La1 O9 V3 [P2_1/m, No. 11] / r²SCAN / average Bader volume per La atom 17.9 Å3 / average Bader volume per V atom 7.2 Å3 / average Bader volume per O atom 14.8 Å3
Hf4 Ru3 Zn1 [Pmmm, No. 47] / r²SCAN / interband imaginary permittivity ε″ at 0.5 eV 17 / interband imaginary permittivity ε″ at 0.75 eV 18 / interband imaginary permittivity ε″ at 1 eV 28 / interband imaginary permittivity ε″ at 1.25 eV 34 / interband imaginary permittivity ε″ at 1.5 eV 35 / interband imaginary permittivity ε″ at 2 eV 27
Ag1 Zn16 Zr2 [R3m, No. 160] / r²SCAN / unscreened free-electron (Drude) plasma energy 3.89 eV / lowest plasmon energy 13.22 eV / solar absorptance αs (opaque) 42 % / luminous transmittance T_lum for a 10 nm thin film 20 % / hyperbolic window width 0.00 eV / mean imaginary part of the interband dielectric function from 800 to 2500 nm 38
Rb2NaRhCl6 [P-3m1] / r²SCAN+rVV10 / computed VBM–CBM gap 2.03 eV
perfluoropentacene (C22F14) / r²SCAN+rVV10 / E_hull 304 meV atom⁻¹ / E_coh 5.74 eV atom⁻¹ / D_calc 2.34 g cm⁻³
Nb3Mn2Ga3 [Immm] / r²SCAN / worst-axis resistivity scaling figure of merit ρ0 × λ 70.7 ×10⁻¹⁶ Ω m²
La3Mg2In4 [C2/m] / r²SCAN / real relative permittivity (n² − k²) at 633 nm 0.69 / imaginary dielectric function ε2(633 nm) 21
As1 Mg1 Pt1 [F-43m, No. 216] / r²SCAN / absorption cross section per unit volume of a small sphere in water from 400 to 700 nm 23 μm²/μm³ / absorption cross section per unit volume of a small sphere in water from 700 to 1350 nm 11 μm²/μm³